[DFT (r2SCAN)] orthorhombic Ag1 In1 Ti1 Zn1 in No. 35: volume = 17.3 Å³/atom
[rev-vdW-DF2] tetragonal Hf1 Mo1 Pt1 Ti1 in No. 139: density of states within about 0.4 eV of the Fermi level = 0.682 states/eV per atom
[DFT (PBEsol)] orthorhombic Ag1 C4 In1 N2 P2 in No. 35: mean electron mass = 1.44 m_e
[r2SCAN+D4] As2OSe2 in P21: hole mass (harmonic mean over directions) = 0.252 m_e
[SevenNet-l3i5+D3(BJ) (machine-learned potential)] GaAlN2 in P3m1, -2.4% biaxial strain in the (10-10) plane: energy relative to the unstrained cell = 14.95 meV/atom, mean in-plane stress, positive in tension = -9.320 GPa
[hybrid DFT (HSE06)] tetragonal Ga1 Ge1 Mo4 in No. 123: calculated band gap = 0.00 eV
[WC] Ga4NAs3 in Amm2, on the lattice of Al4NAs3: density of states within about 0.2 eV of the Fermi level = 0.137 states/eV per atom
[DFT (r2SCAN)] PtCu in P4/nmm, on the lattice of PtAu: resistivity times mean free path, ρλ (along c) = 16.05 10⁻¹⁶ Ω m²